Crystal; Space group; System; Theory; Remark; Calculated energy band gap [eV]; experiment
NbWS4; P-6m2; -1% uniaxial strain along [11-20]; GFN1-xTB (tight binding); -; 0.0; -
CdHg2Se3; Cm; -; PBEsol+D3; -; 0.0; -
Al3GaP4; P-43m; -1.5% uniaxial strain along [001]; PBEsol; -; 1.3; -
GeSi2N4; P21/m; -; PBE0@PBE; -; 5.7; -
SrSc2TiO6; R32; -; r2SCAN; -; 2.6; -
Sr3SnTi2O9; P-3m1; -; PBE; -; 2.6; -
MgCd2SeTe2; Cm; +3% uniaxial strain along [010]; PBE; -; 0.8; -
indium (In); I4/mmm; at 2 GPa; PBE+D4; -; 0.0; In (I4/mmm) at ambient pressure: band gap = 0 eV (a metal, no gap)
Sn2GeSiO8; Cmmm; +4.5% biaxial strain in the (001) plane, other dimensions held; HSE06; -; 2.0; -
Li6PAs; P-6m2; +3% biaxial strain in the (10-10) plane; HSE06@PBE; -; 1.2; -
thallium bismuth selenide (TlBiSe2); R-3m; -; WC; doubtful: the gap is so narrow that the bands may be crossed or inverted; 0.1; -
Ni2HgSi; P4/mmm; at 16 GPa; LDA; -; 0.0; -